crystal  system  method  remark  transition level above valence band of GaAs (+2/0) [eV]
V_O near the Al<sub>2</sub>O<sub>3</sub>/GaAs(001) interface (Ga-terminated GaAs)  0.1 Å into the amorphous Al2O3 from interface 1, the upper cation-terminated (001) face of GaAs against Al2O3  TASK  one site in one model; includes a wider rearrangement of the stack; a lower structure may be missing; the same calculation in HSE06 missed its lab check  0.99